{"formula": "FeNiMn₁₂Pd₂", "sg": "Amm2", "xc": "r2SCAN", "remark": "doubtful: it includes the strain energy of another functional's geometry", "energy of mixing from FeMn6Pd and NiMn6Pd in the Pmm2 structure [meV/atom]": 47.15}